cubic silver (Fm-3m), Ag-site Mg impurity at the edge dislocation (b = 1/2⟨110⟩), Burgers vector 1/2⟨110⟩, line along ⟨112⟩, glide plane (111), one defect per 9.9 Å of line / RPBE on PBEsol geometries (remark: the same calculation in r2SCAN missed its lab check) / Eb to the dislocation, positive if attractive: 0.04 eV
cubic gold (Fm-3m), interstitial O at the dislocation whose line lies at 60° to its 1/2⟨110⟩ Burgers vector, Burgers vector 1/2⟨110⟩, line along ⟨110⟩, glide plane (111), one defect per 8.7 Å of line / r2SCAN on PBEsol geometries (remark: this method missed its lab check in other metals) / Eb to the dislocation, positive if attractive: 0.48 eV
Ge (Fd-3m), Ti on Ge's site at the perfect screw dislocation, Burgers vector 1/2⟨110⟩, line along ⟨110⟩, core structure: glide set, reconstructed with a double period, one defect per 16.1 Å of line / HSE06 on r2SCAN geometries (remark: the same calculation in r2SCAN missed its lab check in Si; the clean core has a lower form, which was corrected for; an electronic state is unsure) / dislocation binding energy (positive = attractive), EF at 48% of the gap above the VBM, charge -1 at the core and 0 in the bulk: 1.39 eV / defect–dislocation binding energy for q = 0, positive for attraction: 1.16 eV / defect–dislocation binding energy for q = -1, positive for attraction: 1.39 eV
GaAs (F-43m), Ge on Ga's site at the Ga core of the 90° Shockley partial, Burgers vector 1/6⟨112⟩, line along ⟨110⟩, glide plane (111), core structure: glide set, with the double-period reconstruction, one defect per 16.0 Å of line / r2SCAN meta-GGA (remark: this method missed its lab check in Si; includes the potential of a charged line, which depends on the cell) / defect–dislocation binding energy for q = +1, positive for attraction: 0.83 eV
hexagonal silicon carbide (P63mc), Al interstitial at the C-core 30° basal Shockley partial dislocation, 4H polytype, Burgers vector 1/3⟨1-100⟩, line along ⟨11-20⟩, glide plane (0001), core structure: glide set, with its core atoms paired along the line, one defect per 12.3 Å of line / HSE06 on r2SCAN geometries (remark: the same calculation in r2SCAN missed its lab check in Si) / dislocation binding energy for a Fermi level 0.46 eV above the valence band maximum, positive if attractive: 2.14 eV / dislocation binding energy for a Fermi level 2.39 eV above the valence band maximum, positive if attractive: 6.35 eV
cubic tantalum (Im-3m), B interstitial at the 1/2⟨111⟩ 71° mixed dislocation, Burgers vector 1/2⟨111⟩, line along ⟨111⟩, glide plane (110), one defect per 8.5 Å of line / RPBE on PBEsol geometries (remark: the same calculation in r2SCAN missed its lab check) / Eb to the dislocation, positive if attractive: 0.89 eV
Si (Fd-3m), S on Si's site at the perfect 60° dislocation, Burgers vector 1/2⟨110⟩, line along ⟨110⟩, glide plane (111), core structure: glide set, with a 5/7 ring and its core atoms paired along the line, one defect per 15.4 Å of line / r2SCAN meta-GGA (remark: this method missed its lab check) / defect–dislocation binding energy for q = 0, positive for attraction: 1.95 eV
cubic cadmium telluride (F-43m), Ag interstitial at the perfect screw dislocation, Burgers vector 1/2⟨110⟩, line along ⟨110⟩, core structure: shuffle set, in the middle of a six-membered ring, one defect per 18.5 Å of line / r2SCAN meta-GGA (remark: this method missed its lab check in Si; the core shifts or is rebuilt, so it depends on the defects' spacing) / dislocation binding energy for a Fermi level 0.12 eV above the valence band maximum, positive if attractive: 0.47 eV / dislocation binding energy for a Fermi level 1.07 eV above the valence band maximum, positive if attractive: 0.47 eV
cubic molybdenum (Im-3m), yttrium replacing molybdenum at the 71-degree mixed (1/2)⟨111⟩ dislocation, Burgers vector 1/2⟨111⟩, line along ⟨111⟩, glide plane (110), one defect per 8.1 Å of line / r2SCAN on PBEsol geometries (remark: this method missed its lab check in other metals; a better site may be missing) / Eb to the dislocation, positive if attractive: 1.61 eV
hexagonal aluminum nitride (P63mc), Ca substituting for Al at a c-type threading screw dislocation (TSD), Burgers vector [0001], line along [0001], lowest core structure found, one defect per 10.0 Å of line / r2SCAN meta-GGA (remark: this method missed its lab check in Si) / dislocation binding energy for a Fermi level 1.18 eV above the valence band maximum, positive if attractive: 4.62 eV / dislocation binding energy for a Fermi level 3.33 eV above the valence band maximum, positive if attractive: 4.21 eV
W (Im-3m), Fe on W's site at the 1/2⟨111⟩ 71° mixed dislocation, Burgers vector 1/2⟨111⟩, line along ⟨111⟩, glide plane (110), one defect per 8.2 Å of line / r2SCAN on PBEsol geometries (remark: this method missed its lab check) / Eb to the dislocation, positive if attractive: 0.99 eV
GaP (F-43m), Si on Ga's site at the Ga core of the Lomer edge dislocation, Burgers vector 1/2⟨110⟩, line along ⟨110⟩, glide plane (001), core structure: 5/7 ring, one defect per 15.4 Å of line / HSE06 on r2SCAN geometries (remark: the same calculation in r2SCAN missed its lab check in Si; includes the potential of a charged line, which depends on the cell; the crystal between the cell's cores is strongly sheared) / defect–dislocation binding energy for q = +1, positive for attraction: 1.19 eV
BAs (F-43m), Ge on As's site at the B core of the 30° Shockley partial, Burgers vector 1/6⟨112⟩, line along ⟨110⟩, glide plane (111), core structure: glide set, with its core atoms paired along the line, one defect per 13.5 Å of line / r2SCAN meta-GGA (remark: this method missed its lab check in Si; only the best place tried, as it's hardly bound or is repelled; the clean dislocation would itself be charged; includes the potential of a charged line, which depends on the cell) / defect–dislocation binding energy for q = -1, positive for attraction: -0.05 eV
cubic zinc telluride (F-43m), S_Te substitutional defect at a 30° Shockley partial with Te core, Burgers vector 1/6⟨112⟩, line along ⟨110⟩, glide plane (111), lowest core structure found, one defect per 17.3 Å of line / r2SCAN meta-GGA (remark: this method missed its lab check in Si) / defect–dislocation binding energy for q = 0, positive for attraction: 0.30 eV